trigonal Bi2CaBa2 in P-3m1, No. 164 by r²SCAN+rVV10 shifted to the HSE06 gap -> RI at 589 nm (polarization ⊥ c) 3.92, refractive index n in the crystallographic c direction at λ = 589 nm 3.65